compound & symmetry & system & method & remark & result \\
\hline
SrAl$_2$Si$_2$ & P$\bar{3}$m1 & neutral interstitial N, 45-atom supercell & DFT-PBE & - & D(E) averaged from about 0.4 eV below to about 0.4 eV above E$_F$ 0.182 states/eV per atom \\
TiNbCN & I-4m2 & neutral N vacancy (next to 2 Nb and 4 Ti), 32-atom cell & SCAN & - & D(E) averaged from about 0.4 eV below to about 0.4 eV above E$_F$ 0.338 states/eV per atom \\
AuCu$_3$ & P$\bar{6}$m2 & Pt at the Au position, 25% Pt substitution & DFT-PBE & doubtful & D(E) averaged from about 0.4 eV below to about 0.4 eV above E$_F$ 0.329 states/eV per atom \\
WVO$_4$ & P$\bar{6}$m2 & - & DFT (LDA) & - & D(E) averaged from about 0.4 eV below to about 0.4 eV above E$_F$ 0.294 states/eV per atom; spin polarization ratio near the Fermi energy -21.84 %; maximum local spin moment 0.479 μ_B \\
Ti$_4$Co$_7$Ge$_6$ & Im$\bar{3}$m & Ru at the Co position (6-fold site), 7.14% Ru substitution & DFT-PBE & doubtful: the average over energy may be far from the value at the Fermi level itself, and can even change the other way & D(E) averaged from about 0.4 eV below to about 0.4 eV above E$_F$ 0.625 states/eV per atom \\
Cu2AlSn & P-6m2 & neutral Al vacancy, 32-atom cell & DFT-PBEsol & - & D(E) averaged from about 0.4 eV below to about 0.4 eV above E$_F$ 0.379 states/eV per atom \\
LaHg & P4/mmm & under +3% of biaxial strain in the (001) plane & DFT-r2SCAN & - & D(E) averaged from about 0.4 eV below to about 0.4 eV above E$_F$ 1.106 states/eV per atom \\
Nb2CS2 & R-3m & Ta substituting for Nb, 12.5% Ta & DFT-PBE & - & D(E) averaged from about 0.4 eV below to about 0.4 eV above E$_F$ 0.284 states/eV per atom \\
IrNiSi$_2$ & Pmn2$_1$ & Pt at the Ni position, 25% Pt substitution & DFT-PBE & - & D(E) averaged from about 0.4 eV below to about 0.4 eV above E$_F$ 0.212 states/eV per atom \\
PtNi$_3$Si$_4$ & Amm2 & neutral Ni vacancy (11-fold site), 32-atom supercell & DFT-PBEsol & - & D(E) averaged from about 0.4 eV below to about 0.4 eV above E$_F$ 0.294 states/eV per atom \\
Nb$_2$CuAl & Pmmm & - & AM05 & - & D(E) averaged from about 0.4 eV below to about 0.4 eV above E$_F$ 0.641 states/eV per atom \\
Si$_3$CGe$_2$ & P3m1 & neutral Si vacancy (next to 1 C), 24-atom supercell & DFT-PBEsol & - & D(E) averaged from about 0.4 eV below to about 0.4 eV above E$_F$ 0.236 states/eV per atom \\
Pt$_2$SSe$_2$Te & Pm & neutral Pt vacancy (next to 2 S, 3 Se and 1 Te), 24-atom supercell & rev-vdW-DF2 & - & D(E) averaged from about 0.4 eV below to about 0.4 eV above E$_F$ 0.342 states/eV per atom \\
Hf3Zr3C2N2 & P1 & - & vdW-DF2 & - & D(E) averaged from about 0.4 eV below to about 0.4 eV above E$_F$ 0.499 states/eV per atom \\
Mo₃ReS₈ & Imm2 & neutral vacancy on the S sublattice (V_{S}) (site 4 of 4), 24-atom cell & optB88-vdW & - & D(E) averaged from about 0.4 eV below to about 0.4 eV above E$_F$ 0.192 states/eV per atom \\
VTaO$_4$ & F222 & - & SCAN & - & D(E) averaged from about 0.4 eV below to about 0.4 eV above E$_F$ 0.194 states/eV per atom; spin polarization ratio near the Fermi energy 95.77 %; maximum local spin moment 1.860 μ_B \\
Si$_4$GeC$_3$ & P$\bar{4}$3m & - & DFT (LDA) & doubtful & D(E) averaged from about 0.4 eV below to about 0.4 eV above E$_F$ 0.113 states/eV per atom \\
HfNb$_5$N$_6$ & P$\bar{6}$m2 & C at the N position (site 2 of 3), 16.7% C substitution & WC & - & D(E) averaged from about 0.4 eV below to about 0.4 eV above E$_F$ 0.278 states/eV per atom \\
epsilon-FeSi-type nickel monosilicide & - & - & DFT-PBE & - & D(E) averaged from about 0.4 eV below to about 0.4 eV above E$_F$ 0.381 states/eV per atom \\
Hf$_2$ZrTiN$_4$ & Cmmm & O at the N position (next to 4 Hf, 1 Ti and 1 Zr), 6.25% O substitution & DFT-PBE & - & D(E) averaged from about 0.4 eV below to about 0.4 eV above E$_F$ 0.352 states/eV per atom \\
ordered Al$_{0.25}$Ga$_{0.75}$As & Pm$\bar{3}$m & - & DFT-PBE & - & D(E) averaged from about 0.4 eV below to about 0.4 eV above E$_F$ 0.502 states/eV per atom \\
TiN & P63/mmc & O substituting for N, 1 in 18 & DFT-PBEsol & - & D(E) averaged from about 0.4 eV below to about 0.4 eV above E$_F$ 0.382 states/eV per atom \\
Si$_3$GeSn$_2$ & P3m1 & - & DFT-PBEsol & - & D(E) averaged from about 0.4 eV below to about 0.4 eV above E$_F$ 0.086 states/eV per atom \\
ordered Al$_{0.75}$In$_{0.25}$ & R$\bar{3}$m & Pb at the In position, -1.5% (111) epitaxial strain, dopant fraction 1/9 & r²SCAN+rVV10 & - & D(E) averaged from about 0.4 eV below to about 0.4 eV above E$_F$ 0.402 states/eV per atom \\